Computed values

1. Sn$_2$SiGe$_5$ (P$\bar{4}$2m, #111): PBE+SOC average DOS within approximately ±0.4 eV of the Fermi level 0.061 states/eV per atom
2. ruthenium aluminide (R$\bar{3}$m, #166), biaxially strained by +1% in the (111) plane: DFT-PBEsol average DOS within approximately ±0.4 eV of the Fermi level 0.743 states/eV per atom
3. NbWSe$_3$Te (Pm, #6): rev-vdW-DF2 average DOS within approximately ±0.4 eV of the Fermi level 0.422 states/eV per atom
4. HfSTe (P-6m2), Cl substituting for S, 1 in 8: PBE+D3(BJ) average DOS within approximately ±0.4 eV of the Fermi level 0.592 states/eV per atom
5. ThRu$_2$B$_2$ (Fddd, #70), neutral B vacancy (V$_\text{B}$), periodic cell with 30 atoms: DFT (r2SCAN) average DOS within approximately ±0.4 eV of the Fermi level 0.377 states/eV per atom
6. Ti$_2$CuAl (P4/mmm, #123), neutral Cu on the Ti site (Cu$_\text{Ti}$) (next to 8 Al and 4 Ti), periodic cell with 32 atoms: DFT (r2SCAN) average DOS within approximately ±0.4 eV of the Fermi level 0.913 states/eV per atom
7. NiCuSi (F$\bar{4}$3m, #216), Au-on-Cu substitution (Au$_\text{Cu}$), 1 of 8 replaced: DFT (r2SCAN) average DOS within approximately ±0.4 eV of the Fermi level 0.457 states/eV per atom
8. Si$_3$C (P3m1, #156), neutral C self-interstitial (C$_\text{i}$), periodic cell with 36 atoms: DFT (LDA) average DOS within approximately ±0.4 eV of the Fermi level 0.215 states/eV per atom
9. barium iron tantalate (P4/mmm, #123): BLYP average DOS within approximately ±0.4 eV of the Fermi level 0.202 states/eV per atom, near-E$_F$ spin polarization -45.18 %, highest spin magnetic moment among all atomic sites 3.445 μ_B
10. HfTiSi$_3$Ge (Cm, #8), neutral Si vacancy (V$_\text{Si}$) (next to 1 Ge, 1 Si and 4 Ti), periodic cell with 24 atoms: DFT-PBEsol average DOS within approximately ±0.4 eV of the Fermi level 0.312 states/eV per atom
11. Ta$_4$NbC$_5$ (R$\bar{3}$m, #166): DFT-PBE average DOS within approximately ±0.4 eV of the Fermi level 0.322 states/eV per atom
12. zirconium trialuminide (C2/m, #12): DFT-PBEsol average DOS within approximately ±0.4 eV of the Fermi level 0.272 states/eV per atom